DFT results

Within r2SCAN, CaYCuSe3 (Cmcm) is found to have a ΔE(VB1–VB2) of 0.00 eV.

Within r2SCAN, marcasite-type RuP2 (Pnnm) is found to have a ΔE(VB1–VB2) of 0.00 eV.

Within r2SCAN+rVV10, orthorhombic C6H6NO5P (Fdd2) is found to have a ΔE(VB1–VB2) of 0.00 eV.

RbKBa2Br6 (R3) was studied in r2SCAN+rVV10, where its ΔE(VB1–VB2) equals 0.01 eV.

rhombohedral Ag2CdSnBr6 (R3) was studied in r2SCAN+rVV10, where its ΔE(VB1–VB2) equals 0.33 eV.

KPb2(CO3)2F (P63/mmc) was studied in r2SCAN+rVV10, where its ΔE(VB1–VB2) equals 0.00 eV.

monoclinic KNa2POS3 (Cm) was studied in r2SCAN, where its ΔE(VB1–VB2) equals 0.41 eV.

defect chalcopyrite CdAl2S4 (I-4) was studied in r2SCAN, where its ΔE(VB1–VB2) equals 0.04 eV.

orthorhombic C16H12N2O8Zn (Fdd2) was studied in r2SCAN+rVV10, where its ΔE(VB1–VB2) equals 0.00 eV.

orthorhombic AcAg2BSe4 (I222) was studied in r2SCAN, where its ΔE(VB1–VB2) equals 1.78 eV.

cubic BaSrHfSnO6 (F-43m) was studied in r2SCAN, where its ΔE(VB1–VB2) equals 0.00 eV.

triclinic C2H16N4O18P2U2 (P-1) was studied in r2SCAN+rVV10, where its ΔE(VB1–VB2) equals 0.01 eV.